Relaxed structures from a DFT study of these cases:
- a Si dangling bond (backed by two C and one O) with added H near the interface of SiO2 on 3C-SiC(001)
- a Si dangling bond (backed by two C and one O) near the interface of SiO2 on 3C-SiC(001)

They can include metastable forms and reference structures, such as a clean host or a free molecule. Learned potentials proposed many of the starting structures, and made any amorphous part.

A periodic cell (C78H5O73Si115, net moment 1 μB), relaxed in r2SCAN:
271
Lattice="11.1075 0 0 0 11.1075 0 -0.1106 0.0159 25.7535" pbc="T T T"
O 9.476 7.994 -0.001
O 4.953 9.203 0.005
Si 0.58 4.38 0.488
Si 7.905 4.893 0.542
Si 3.512 5.713 0.468
Si 5.779 7.93 0.587
Si 8.618 9.251 0.586
Si 6.676 1.005 0.741
Si 2.724 1.569 0.651
Si 1.498 8.868 0.747
Si 11 0.108 0.801
Si 9.396 2.443 0.804
Si 5.171 3.364 0.813
Si 10.244 6.856 0.822
Si 4.201 10.298 0.886
C 2.083 5.064 1.546
C 4.614 6.843 1.593
C 1.277 0.943 1.748
C 6.484 4.3 1.722
C 7.209 8.567 1.656
C 8.054 1.685 1.833
C 3.836 2.528 1.807
C 10.653 3.429 1.758
C 8.933 5.938 1.754
C 0.413 7.762 1.799
C 9.719 10.265 1.763
C 5.512 0.049 1.865
C 2.881 9.452 1.855
Si 0.426 2.193 2.85
Si 2.933 3.84 2.782
Si 5.539 5.588 2.751
Si 1.283 6.405 2.764
Si 8.044 7.253 2.787
Si 3.765 8.098 2.802
Si 6.387 9.838 2.845
Si 8.89 0.411 2.886
Si 4.666 1.301 2.941
Si 7.261 3.015 2.885
Si 9.798 4.694 2.864
Si 10.611 9.005 2.877
Si 2.078 10.747 2.909
C 10.222 1.299 3.922
C 1.689 3.026 3.942
C 4.238 4.722 3.859
C -0.006 5.568 3.896
C 6.775 6.433 3.899
C 2.527 7.24 3.906
C 9.328 8.118 3.91
C 5.076 8.961 3.898
C 3.37 0.454 3.996
C 5.956 2.174 3.974
C 8.528 3.857 3.967
C 0.788 9.867 3.956
C 7.637 10.672 3.972
Si 11.057 0.032 5.039
Si 6.795 0.863 5.043
Si 9.375 2.572 5.034
Si 5.08 3.456 5.012
Si 0.835 4.296 5.014
Si 7.649 5.154 5.003
Si 3.389 5.982 4.992
Si 10.221 6.847 4.982
Si 5.931 7.7 5.006
Si 1.664 8.548 5
Si 8.497 9.398 5.028
Si 4.229 10.248 5.025
Si 2.521 1.743 5.052
C 5.506 0.004 6.124
C 1.235 0.879 6.131
C 8.084 1.714 6.116
C 3.807 2.594 6.124
C 10.667 3.433 6.109
C 6.365 4.303 6.103
C 2.111 5.143 6.106
C 8.941 6.002 6.077
C 4.65 6.845 6.098
C 0.385 7.7 6.091
C 7.214 8.557 6.106
C 2.942 9.4 6.107
C 9.781 10.263 6.11
Si 8.93 0.429 7.204
Si 4.653 1.294 7.208
Si 0.385 2.151 7.224
Si 7.216 3.001 7.182
Si 2.946 3.862 7.211
Si 9.816 4.73 7.177
Si 5.496 5.568 7.189
Si 1.252 6.425 7.187
Si 8.105 7.294 7.18
Si 3.794 8.122 7.199
Si 10.65 8.991 7.189
Si 6.366 9.829 7.213
Si 2.086 10.692 7.206
C 8.534 3.809 8.246
C 6.763 6.456 8.245
C 3.361 0.443 8.307
C 10.203 1.274 8.303
C 5.949 2.153 8.287
C 1.666 3.009 8.316
C 4.227 4.716 8.297
C -0.012 5.575 8.292
C 2.507 7.286 8.291
C 9.385 8.153 8.291
C 5.07 8.977 8.3
C 0.806 9.836 8.298
C 7.66 10.682 8.296
Si 8.043 5.398 8.997
Si 6.811 0.86 9.369
Si 2.497 1.719 9.41
Si 9.345 2.542 9.39
Si 5.05 3.405 9.369
Si 0.811 4.292 9.399
Si 3.344 5.997 9.372
Si 10.261 6.88 9.381
Si 5.919 7.688 9.382
Si 1.653 8.564 9.397
Si 8.529 9.413 9.394
Si 4.213 10.262 9.387
Si 11.043 11.097 9.405
H 7.021 4.671 10.239
C 5.526 0.015 10.428
C 8.975 6.005 10.446
C 7.243 8.525 10.433
C 1.19 0.856 10.49
C 8.081 1.681 10.505
C 3.794 2.587 10.482
C 10.618 3.401 10.462
C 2.073 5.178 10.497
C 4.61 6.828 10.463
C 0.404 7.74 10.541
C 2.909 9.412 10.496
C 9.79 10.249 10.555
C 6.176 4.125 10.664
Si 4.681 1.283 11.525
Si 9.744 4.672 11.509
Si 8.081 7.234 11.524
Si 6.381 9.817 11.47
Si 0.349 2.135 11.59
Si 7.202 2.876 11.643
Si 2.93 3.902 11.563
Si 5.4 5.557 11.593
Si 1.214 6.443 11.645
Si 3.756 8.109 11.564
Si 2.047 10.711 11.583
Si 8.933 0.416 11.668
Si 10.64 8.98 11.698
C 6.755 6.391 12.536
C 5.092 8.985 12.507
C 3.388 0.465 12.553
C 1.681 2.999 12.579
C 8.456 3.831 12.62
C 10.989 5.52 12.595
C 7.62 10.594 12.646
C 9.346 8.02 12.732
C 10.171 1.323 12.84
C 5.957 2.037 12.756
C 4.151 4.752 12.752
C 2.484 7.287 12.836
C 0.789 9.914 12.836
Si 5.976 7.737 13.548
Si 4.231 10.259 13.532
Si 2.653 1.802 13.624
Si 0.771 4.243 13.606
Si 7.476 5.062 13.621
Si 5.061 3.409 13.702
Si 6.616 0.57 13.778
Si 9.414 2.786 13.846
Si 9.951 6.536 13.773
Si 8.364 9.247 13.757
Si 3.574 6.147 13.932
Si 1.837 8.757 13.88
Si 0.18 0.263 13.973
O 6.268 4.27 14.444
O 4.872 7.007 14.437
O 3.16 9.514 14.449
O 1.534 1.044 14.503
O 3.832 2.603 14.472
O 10.728 3.504 14.464
H 1.706 4.85 14.511
O 8.624 5.835 14.461
O 7.093 8.473 14.469
O 5.315 10.976 14.466
H 9.219 9.732 14.826
O 7.518 0.556 15.117
O 10.862 6.557 15.102
O 8.525 2.764 15.224
O 1.139 8.587 15.328
O 10.63 0.067 15.464
O 3.137 5.804 15.46
Si 7.879 1.656 16.223
Si 0.403 7.492 16.228
Si 10.546 0.759 16.936
O 6.549 2.057 17.037
O 0.196 2.185 16.964
O 2.06 4.09 16.974
Si 2.603 5.608 16.961
H 5.894 9.607 16.972
O 10.386 8.181 17.117
O 8.981 1.072 17.228
O 1.384 6.653 17.193
Si 1.148 3.11 17.867
O 5.904 9.565 17.931
O 5.651 4.263 17.958
O 3.664 5.888 18.146
O -0.032 10.908 18.121
O 6.072 6.905 18.193
Si 6.05 2.763 18.408
O 8.218 8.345 18.424
O 2.132 2.059 18.603
Si 9.733 7.874 18.56
Si 5.188 5.644 18.652
Si 6.637 8.341 18.687
O 0.291 4.069 18.855
O 9.789 6.278 18.855
O 4.772 2.017 19.116
O 7.344 2.824 19.377
O 10.53 8.813 19.638
Si 10.605 10.448 19.605
Si 3.269 2.177 19.737
Si 10.512 5.109 19.716
O 9.1 10.973 19.856
O 5.421 5.477 20.243
O 3.124 3.665 20.331
O 6.415 8.555 20.28
O 9.41 4.181 20.456
O 0.438 0.043 20.718
Si 8.143 3.209 20.732
O 0.335 5.963 20.731
O 6.662 0.018 20.864
O 2.833 1.183 20.943
O 2.028 8.25 20.864
O 4.293 9.766 21.117
Si 8.249 0.27 21.157
Si 5.896 9.735 21.26
O 2.851 5.915 21.437
Si 1.504 6.803 21.433
O 8.562 1.829 21.471
O 7.138 3.993 21.7
Si 5.888 4.992 21.713
Si 1.57 0.547 21.763
Si 3.162 4.381 21.772
Si 3.005 9.136 21.852
O 4.638 4.226 22.394
O 8.71 10.395 22.387
O 2.143 10.341 22.497
O 6.304 6.252 22.595
O 2.07 3.837 22.803
O 6.322 9.486 22.814
O 0.977 1.546 22.917
O 1.113 7.036 23.002
O 3.47 8.167 23.065
O 8.205 7.809 23.313
Si 7.863 9.398 23.353
Si 1.44 2.806 23.853
Si 7.116 6.738 23.88
Si 2.382 7.364 23.959
O 2.964 6.069 24.687
O 0.378 3.576 24.808
O 7.726 5.591 24.819
O 6.062 7.359 24.912
O 8.09 9.877 24.882
O 2.473 2.403 25.019
O 2.016 8.232 25.219
H 7.051 0.242 25.396
O 3.339 0.29 25.735
O 10.066 1.272 25.724
O 5.778 2.227 25.701
O 8.521 3.567 25.692
O 4.355 4.515 25.703
O 10.896 5.774 25.682
O 0.538 10.072 25.735

A periodic cell (C78H5O73Si115, charge +1), relaxed in r2SCAN:
271
Lattice="11.1075 0 0 0 11.1075 0 -0.1106 0.0159 25.7535" pbc="T T T"
O 9.467 7.998 0.002
O 4.944 9.207 0.006
Si 0.57 4.38 0.482
Si 7.892 4.895 0.539
Si 3.501 5.717 0.469
Si 5.77 7.932 0.584
Si 8.609 9.254 0.585
Si 6.666 1.008 0.739
Si 2.714 1.574 0.652
Si 1.489 8.87 0.742
Si 10.989 0.11 0.801
Si 9.385 2.444 0.803
Si 5.159 3.367 0.815
Si 10.233 6.857 0.818
Si 4.19 10.302 0.883
C 2.071 5.067 1.55
C 4.604 6.847 1.597
C 6.473 4.303 1.725
C 7.199 8.571 1.657
C 1.266 0.946 1.75
C 8.044 1.688 1.837
C 3.824 2.532 1.813
C 10.642 3.432 1.758
C 8.92 5.941 1.753
C 0.402 7.764 1.798
C 9.709 10.267 1.768
C 5.502 0.053 1.866
C 2.87 9.455 1.855
Si 5.529 5.592 2.749
Si 0.414 2.196 2.847
Si 2.919 3.845 2.782
Si 1.269 6.407 2.761
Si 8.033 7.256 2.783
Si 3.754 8.102 2.798
Si 6.378 9.842 2.84
Si 8.88 0.413 2.885
Si 4.656 1.305 2.939
Si 7.25 3.02 2.883
Si 9.784 4.697 2.858
Si 10.6 9.004 2.875
Si 2.067 10.75 2.906
C 10.212 1.303 3.927
C 1.671 3.031 3.948
C 4.225 4.728 3.862
C 11.081 5.573 3.898
C 6.767 6.437 3.903
C 2.514 7.245 3.905
C 9.316 8.116 3.916
C 5.066 8.967 3.897
C 3.359 0.458 3.996
C 5.947 2.178 3.976
C 8.518 3.863 3.971
C 0.776 9.87 3.958
C 7.627 10.673 3.976
Si 11.046 0.034 5.038
Si 6.787 0.869 5.04
Si 2.509 1.746 5.047
Si 9.364 2.575 5.032
Si 5.07 3.461 5.007
Si 0.807 4.303 5.012
Si 7.638 5.157 5.008
Si 3.372 5.989 4.986
Si 10.205 6.847 4.991
Si 5.92 7.708 4.998
Si 1.652 8.552 4.995
Si 8.486 9.398 5.028
Si 4.219 10.253 5.019
C 5.5 0.008 6.123
C 1.225 0.884 6.134
C 8.077 1.719 6.121
C 3.797 2.598 6.123
C 10.642 3.438 6.126
C 6.354 4.307 6.105
C 2.082 5.152 6.096
C 8.926 6.001 6.108
C 4.638 6.858 6.092
C 0.372 7.705 6.093
C 7.204 8.556 6.114
C 2.931 9.407 6.106
C 9.772 10.263 6.117
Si 8.927 0.434 7.2
Si 4.646 1.296 7.199
Si 0.377 2.155 7.221
Si 7.215 3.011 7.18
Si 2.917 3.874 7.181
Si 9.783 4.718 7.201
Si 5.491 5.588 7.17
Si 1.228 6.431 7.184
Si 8.076 7.292 7.188
Si 3.781 8.132 7.189
Si 10.638 8.987 7.191
Si 6.36 9.837 7.205
Si 2.078 10.696 7.201
C 4.18 4.748 8.245
C 3.358 0.447 8.306
C 10.198 1.28 8.307
C 5.946 2.16 8.287
C 1.662 3.016 8.313
C 8.492 3.846 8.296
C 11.067 5.576 8.3
C 6.776 6.445 8.256
C 2.491 7.296 8.285
C 9.373 8.134 8.298
C 5.064 8.987 8.293
C 0.797 9.841 8.3
C 7.661 10.687 8.3
Si 5.012 3.459 9.277
Si 7.648 5.183 9.305
Si 6.806 0.858 9.365
Si 2.51 1.732 9.4
Si 9.361 2.559 9.385
Si 0.81 4.298 9.396
Si 3.334 6.015 9.356
Si 10.23 6.861 9.396
Si 5.925 7.704 9.362
Si 1.641 8.566 9.394
Si 8.531 9.408 9.392
Si 4.208 10.264 9.381
Si 11.053 11.107 9.403
C 6.248 4.418 10.307
C 5.535 0.015 10.426
C 8.923 5.971 10.43
C 4.609 6.855 10.444
C 7.249 8.528 10.435
C 1.205 0.868 10.49
C 8.123 1.647 10.516
C 3.836 2.616 10.462
C 10.629 3.401 10.47
C 2.082 5.183 10.489
C 0.393 7.727 10.539
C 2.905 9.415 10.495
H 6.712 3.464 10.599
C 9.812 10.237 10.554
Si 4.703 1.294 11.498
Si 2.961 3.914 11.544
Si 9.761 4.681 11.499
Si 5.449 5.598 11.534
Si 8.097 7.236 11.523
Si 6.393 9.816 11.467
Si 0.374 2.145 11.593
Si 1.224 6.444 11.639
Si 3.761 8.118 11.558
Si 2.063 10.719 11.579
Si 8.988 0.367 11.692
Si 10.661 8.971 11.702
Si 7.445 2.653 11.864
C 3.415 0.484 12.539
C 6.775 6.395 12.541
C 5.105 8.991 12.502
C 1.711 3.015 12.572
C 10.996 5.524 12.589
C 8.512 3.833 12.677
C 4.221 4.751 12.698
C 9.363 8.021 12.735
C 7.639 10.586 12.655
C 5.99 2.041 12.758
C 2.502 7.278 12.831
C 0.813 9.913 12.832
C 10.205 1.323 12.863
Si 5.989 7.745 13.548
Si 4.244 10.268 13.523
Si 2.679 1.814 13.615
Si 0.806 4.265 13.594
Si 7.487 5.078 13.644
Si 5.093 3.43 13.697
Si 6.641 0.542 13.803
Si 9.975 6.544 13.777
Si 8.384 9.236 13.772
Si 9.489 2.782 13.921
Si 3.609 6.134 13.918
Si 1.857 8.751 13.88
Si 0.22 0.251 13.991
O 3.868 2.617 14.446
O 4.881 7.022 14.431
O 3.173 9.524 14.436
O 1.57 1.049 14.497
O 10.8 3.519 14.498
O 6.294 4.271 14.46
H 1.748 4.919 14.454
O 8.644 5.845 14.463
O 7.105 8.474 14.473
O 5.324 10.983 14.468
H 9.237 9.732 14.838
O 7.55 0.568 15.12
O 10.892 6.557 15.094
O 8.584 2.756 15.276
O 1.157 8.585 15.322
O 3.216 5.721 15.437
O 10.67 0.045 15.472
Si 0.439 7.482 16.231
Si 7.912 1.64 16.262
O 2.064 4.058 16.936
Si 2.645 5.561 16.938
Si 10.58 0.723 16.959
O 0.212 2.156 16.971
H 5.865 9.571 16.982
O 6.578 2.039 17.055
O 1.448 6.633 17.148
O 10.429 8.158 17.133
O 9.009 1.018 17.241
Si 1.169 3.091 17.864
O 5.712 4.26 17.947
O 5.94 9.571 17.939
O 3.695 5.837 18.128
O 0.003 10.871 18.134
O 6.075 6.912 18.189
Si 6.083 2.761 18.426
O 8.242 8.322 18.409
O 2.166 2.05 18.594
Si 5.221 5.631 18.647
Si 9.755 7.854 18.572
Si 6.662 8.336 18.692
O 0.315 4.059 18.841
O 9.812 6.257 18.856
O 4.797 2.034 19.13
O 7.381 2.815 19.387
Si 10.628 10.427 19.625
Si 3.287 2.18 19.744
Si 10.543 5.093 19.719
O 10.542 8.792 19.655
O 9.126 10.965 19.862
O 5.446 5.458 20.236
O 3.117 3.668 20.331
O 6.452 8.553 20.285
O 9.45 4.163 20.467
O 0.462 0.03 20.728
Si 8.176 3.203 20.747
O 0.376 5.952 20.717
O 6.685 0.017 20.859
O 2.852 1.184 20.945
O 2.052 8.249 20.861
O 4.314 9.758 21.107
Si 8.271 0.264 21.162
Si 5.916 9.735 21.257
O 2.883 5.919 21.45
Si 1.532 6.802 21.429
O 8.586 1.82 21.484
O 7.17 3.998 21.705
Si 5.906 4.98 21.712
Si 1.593 0.544 21.77
Si 3.176 4.379 21.775
Si 3.028 9.134 21.851
O 4.657 4.201 22.382
O 8.726 10.386 22.39
O 2.173 10.341 22.503
O 6.297 6.248 22.594
O 2.083 3.845 22.81
O 6.33 9.491 22.814
O 0.995 1.546 22.919
O 1.123 7.04 22.993
O 3.484 8.167 23.071
O 8.203 7.806 23.321
Si 7.869 9.397 23.354
Si 1.444 2.812 23.851
Si 7.107 6.739 23.877
Si 2.386 7.371 23.955
O 2.954 6.075 24.693
O 0.373 3.575 24.804
O 7.715 5.592 24.82
O 6.053 7.359 24.912
O 8.086 9.884 24.884
O 2.471 2.418 25.029
O 2.011 8.24 25.215
H 7.045 0.243 25.397
O 3.327 0.294 25.737
O 10.054 1.273 25.727
O 5.766 2.23 25.704
O 8.507 3.567 25.695
O 4.345 4.52 25.709
O 10.885 5.774 25.681
O 0.526 10.073 25.736

A periodic cell (C78H5O73Si115, net moment 1 μB), relaxed in r2SCAN:
271
Lattice="11.1075 0 0 0 11.1075 0 -0.1106 0.0159 25.7535" pbc="T T T"
O 9.474 7.997 -0.001
O 4.951 9.204 0.004
Si 0.578 4.383 0.489
Si 7.902 4.894 0.542
Si 3.51 5.716 0.47
Si 5.777 7.932 0.589
Si 8.614 9.252 0.587
Si 6.679 1.009 0.741
Si 2.723 1.571 0.653
Si 1.496 8.872 0.746
Si 10.997 0.111 0.804
Si 9.395 2.445 0.809
Si 5.169 3.366 0.814
Si 10.241 6.859 0.822
Si 4.201 10.3 0.885
C 2.081 5.068 1.548
C 4.612 6.845 1.596
C 1.276 0.946 1.75
C 6.481 4.303 1.723
C 7.206 8.569 1.658
C 8.053 1.688 1.839
C 3.835 2.53 1.809
C 10.652 3.433 1.761
C 8.93 5.942 1.753
C 0.411 7.766 1.797
C 9.715 10.268 1.764
C 5.515 0.05 1.863
C 2.88 9.454 1.854
Si 2.932 3.844 2.783
Si 5.537 5.591 2.753
Si 1.28 6.411 2.765
Si 8.04 7.255 2.787
Si 3.763 8.101 2.804
Si 6.386 9.839 2.846
Si 8.887 0.411 2.89
Si 4.668 1.303 2.938
Si 0.425 2.196 2.853
Si 7.259 3.021 2.886
Si 9.795 4.699 2.864
Si 10.608 9.007 2.877
Si 2.077 10.749 2.909
C 10.22 1.3 3.924
C 1.688 3.03 3.943
C 4.235 4.726 3.86
C -0.012 5.578 3.897
C 6.773 6.436 3.902
C 2.525 7.243 3.908
C 9.324 8.119 3.91
C 5.074 8.962 3.9
C 3.374 0.455 3.99
C 5.957 2.176 3.973
C 8.524 3.865 3.969
C 0.785 9.87 3.955
C 7.634 10.669 3.979
Si 11.055 0.032 5.04
Si 6.792 0.866 5.045
Si 2.53 1.745 5.044
Si 9.374 2.578 5.027
Si 5.081 3.46 5.009
Si 0.829 4.306 5.009
Si 7.645 5.158 5.012
Si 3.386 5.985 4.996
Si 10.215 6.856 4.988
Si 5.927 7.7 5.01
Si 1.661 8.553 4.999
Si 8.491 9.391 5.036
Si 4.227 10.25 5.024
C 5.505 0.004 6.124
C 1.248 0.88 6.116
C 8.086 1.72 6.118
C 3.812 2.595 6.12
C 10.657 3.446 6.095
C 6.36 4.304 6.101
C 2.105 5.148 6.108
C 8.934 6.018 6.091
C 4.65 6.847 6.103
C 0.381 7.708 6.09
C 7.207 8.545 6.123
C 2.938 9.403 6.107
C 9.776 10.259 6.113
Si 8.925 0.427 7.199
Si 4.652 1.294 7.209
Si 0.415 2.172 7.195
Si 7.211 3.005 7.181
Si 2.959 3.869 7.206
Si 9.807 4.745 7.175
Si 5.505 5.574 7.196
Si 1.243 6.438 7.188
Si 8.076 7.276 7.212
Si 3.789 8.126 7.198
Si 10.637 8.984 7.198
Si 6.362 9.83 7.214
Si 2.081 10.693 7.207
C 8.474 3.901 8.241
C 3.358 0.44 8.307
C 10.236 1.247 8.258
C 5.952 2.144 8.289
C 1.691 3.016 8.307
C 4.229 4.724 8.291
C -0.031 5.602 8.293
C 6.781 6.413 8.293
C 2.503 7.289 8.291
C 9.368 8.136 8.301
C 5.067 8.979 8.299
C 0.794 9.836 8.303
C 7.661 10.684 8.3
Si 9.751 2.842 9.002
Si 6.775 0.831 9.372
Si 2.515 1.73 9.403
Si 5.086 3.429 9.366
Si 0.833 4.316 9.378
Si 7.623 5.127 9.381
Si 3.354 6.007 9.368
Si 10.223 6.865 9.4
Si 5.926 7.692 9.376
Si 1.635 8.557 9.401
Si 8.523 9.409 9.404
Si 4.194 10.25 9.392
Si 11.04 11.1 9.415
H 8.787 2 10.185
C 8.922 5.975 10.432
C 7.24 8.528 10.443
C 5.5 11.105 10.436
C 1.194 0.864 10.485
C 3.819 2.604 10.472
C 10.659 3.433 10.478
C 6.352 4.241 10.487
C 2.087 5.193 10.49
C 4.617 6.843 10.456
C 0.378 7.73 10.545
C 2.893 9.403 10.5
C 9.781 10.253 10.569
C 7.926 1.548 10.666
Si 4.676 1.293 11.522
Si 2.945 3.91 11.547
Si 9.735 4.683 11.509
Si 5.464 5.558 11.528
Si 8.083 7.234 11.533
Si 6.37 9.806 11.483
Si 0.35 2.134 11.588
Si 7.178 2.942 11.626
Si 1.21 6.443 11.642
Si 3.754 8.105 11.566
Si 2.045 10.713 11.583
Si 8.908 0.354 11.743
Si 10.635 8.977 11.711
C 3.382 0.474 12.549
C 6.758 6.4 12.547
C 5.083 8.982 12.519
C 1.686 3.007 12.566
C 8.459 3.832 12.624
C 10.985 5.524 12.593
C 5.941 2.075 12.741
C 4.193 4.754 12.703
C 7.596 10.553 12.695
C 10.164 1.315 12.845
C 2.483 7.28 12.834
C 9.342 8.021 12.753
C 0.792 9.914 12.837
Si 4.225 10.269 13.532
Si 2.652 1.814 13.619
Si 0.769 4.244 13.595
Si 7.474 5.066 13.629
Si 5.967 7.732 13.56
Si 5.056 3.423 13.697
Si 6.607 0.591 13.775
Si 9.954 6.533 13.781
Si 8.342 9.221 13.804
Si 9.411 2.786 13.85
Si 3.587 6.131 13.908
Si 1.842 8.754 13.879
Si 0.186 0.262 13.976
O 4.857 7.008 14.441
O 1.533 1.056 14.499
O 3.82 2.629 14.468
O 10.734 3.498 14.458
O 6.266 4.275 14.451
H 1.698 4.861 14.496
O 8.627 5.83 14.468
O 7.075 8.442 14.511
O 3.156 9.522 14.451
O 5.298 11.011 14.46
H 9.194 9.709 14.875
O 7.511 0.579 15.111
O 10.861 6.547 15.111
O 8.535 2.775 15.238
O 1.141 8.577 15.322
O 3.166 5.735 15.431
O 10.638 0.054 15.464
Si 7.883 1.663 16.228
Si 0.42 7.478 16.228
Si 10.549 0.748 16.936
Si 2.63 5.578 16.936
O 6.555 2.051 17.049
O 0.2 2.173 16.963
O 2.077 4.064 16.973
H 5.905 9.597 16.962
O 10.42 8.168 17.136
O 8.983 1.06 17.224
O 1.419 6.631 17.165
Si 1.154 3.097 17.865
O 5.922 9.566 17.922
O 5.683 4.263 17.961
O 3.688 5.874 18.12
O -0.032 10.899 18.123
O 6.088 6.907 18.191
Si 6.062 2.761 18.418
O 8.234 8.346 18.417
O 2.132 2.045 18.611
Si 5.206 5.644 18.645
Si 9.747 7.871 18.57
Si 6.653 8.343 18.681
O 0.296 4.066 18.843
O 9.795 6.274 18.869
O 4.776 2.027 19.123
O 7.354 2.813 19.39
Si 10.609 10.449 19.611
Si 3.27 2.179 19.741
Si 10.525 5.1 19.717
O 10.532 8.813 19.654
O 9.106 10.979 19.863
O 5.426 5.479 20.239
O 3.113 3.669 20.327
O 6.428 8.56 20.274
O 9.429 4.169 20.461
O 0.446 0.048 20.718
Si 8.155 3.207 20.741
O 0.356 5.951 20.727
O 6.666 0.021 20.866
O 2.036 8.246 20.862
O 2.843 1.188 20.952
O 4.298 9.763 21.111
Si 8.253 0.272 21.165
Si 5.901 9.736 21.256
O 2.867 5.917 21.446
Si 1.517 6.8 21.432
O 8.565 1.828 21.488
O 7.155 4.008 21.7
Si 5.892 4.992 21.709
Si 1.577 0.549 21.766
Si 3.167 4.379 21.771
Si 3.011 9.136 21.849
O 4.647 4.209 22.381
O 8.711 10.391 22.39
O 2.149 10.34 22.495
O 6.29 6.253 22.599
O 2.077 3.839 22.806
O 6.322 9.483 22.81
O 0.982 1.547 22.92
O 1.118 7.036 22.998
O 3.473 8.17 23.066
O 8.201 7.804 23.313
Si 7.86 9.394 23.353
Si 1.442 2.809 23.854
Si 7.11 6.736 23.88
Si 2.384 7.368 23.958
O 2.965 6.075 24.69
O 0.379 3.579 24.808
O 7.721 5.587 24.817
O 6.061 7.359 24.915
O 8.08 9.874 24.882
O 2.475 2.407 25.022
O 2.01 8.238 25.215
H 7.064 0.254 25.395
O 3.338 0.292 25.737
O 10.064 1.276 25.727
O 5.777 2.229 25.703
O 8.518 3.568 25.696
O 4.352 4.518 25.704
O 10.893 5.776 25.683
O 0.536 10.076 25.736
